Calculated properties

Task: estimate the DFT-HSE06 result for Ba on Al's site in Al4Sb3As (space group P-43m) (an ordered alloy) (remark: a further charge may be stable; not checked against measurements).
Answer: lowest value of q among the stable charge states -1 e

Q: What does DFT-HSE06 give for Zn_Ti in rhombohedral barium titanium oxide?
A: The lowest value of q among the stable charge states is -2 e.

Task: estimate the DD-RSH-CAM result for Ga_Si in zircon (ZrSiO4) (remark: a further charge may be stable; this method missed its lab check).
Answer: lowest value of q among the stable charge states -1 e

Task: estimate the r2SCAN with HSE06 band edges result for Br_O in YAG (yttrium aluminium garnet) (remark: a further charge may be stable; this method missed its lab check).
Answer: lowest value of q among the stable charge states 0.00 e

Q: What does DFT-HSE06 give for interstitial Cr in BiSbTe3 (space group P2/m) (an ordered alloy) (remark: a lower state may be missing; a further charge may be stable; this method missed its lab check)?
A: The lowest value of q among the stable charge states is 0.00 e.

Q: What does DD-RSH-CAM give for Mg_i in luzonite-type Ga0.75Al0.25As (ordered alloy) (remark: a further charge may be stable; a lower state may be missing; the guest may have taken a host atom's site; this method missed its lab check)?
A: The lowest value of q among the stable charge states is 0.00 e.

Q: What does r2SCAN+rVV10 with HSE06 band edges give for F_i in ordered AlSb0.5As0.5 (space group P-4m2, tetragonal) (ordered alloy) (remark: a lower state may be missing)?
A: The lowest value of q among the stable charge states is -1 e.

Task: estimate the DFT-HSE06 result for Ta_Si in hafnon (hafnium(IV) silicate) (remark: a charge may not be stable; a further charge may be stable; the carriers may be the host's own; this method missed its lab check).
Answer: lowest value of q among the stable charge states -5 e